Simulation summary

orthorhombic indium orthotantalate (space group Cmmm, orthorhombic), +4.5% equibiaxial strain in (001), other strain components zero by DFT-HSE06 => average nearest-neighbor distance ⟨dNN⟩ 2.048 Å, shortest In–X distance (X in the first shell) 2.171 Å, longest In–neighbour distance in the first coordination sphere 2.382 Å
cubic Sr3AlO (space group Pm-3m, cubic) by optB88-vdW => density of states within about 0.2 eV of the Fermi energy 1.019 states/eV per atom
BaCu2Si (space group R-3m) by DFT-HSE06 => density of states within about 0.2 eV of the Fermi energy 0.278 states/eV per atom, average vF 6.937 10⁵ m/s, G_VRH 28.33 GPa, Young's modulus E in the Hill approximation 73.08 GPa, stiffness matrix element C11 136.1 GPa, stiffness matrix element C12 41.86 GPa
tetragonal CdZn3Te4 (space group P-4m2, tetragonal), (001)-plane biaxial strain: -0.8% by DFT-HSE06 => calculated Eg (direct) 1.996 eV